Simulation summary

Formula; Case; Method; Remark; Result
α-cristobalite SiO2(101) with 4.9 single silanols per nm²; etch step (*CH2)SiF(CH3)2 + HCl(g) → *CH3 + SiClF(CH3)2(g) (HCl breaking the last Si-C back bond), 1.63 nm² cell; HSE06-D3(BJ)//r2SCAN+rVV10; not checked against measurements; "adsorption energy before reaction (negative if bound) -0.41 eV; reaction energy (from the separated reactants to the separated products) -0.58 eV; reaction energy (from the separated reactants to the adsorbed products, before desorption) -1.05 eV; desorption energy of the gaseous product 0.48 eV"
sinoite (Si2N2O); point defect F_{O}, total spin moment of 1 μB in the 0 charge state and 0 μB in the -1 charge state, with a metastable structure in the 0 charge state; HISS; "one charge is never the lowest (negative U); it has rearranged away from the named sites; this method missed its lab check"; "transition level above valence band (0/-1) 3.72 eV; transition level below conduction band (0/-1) 3.71 eV"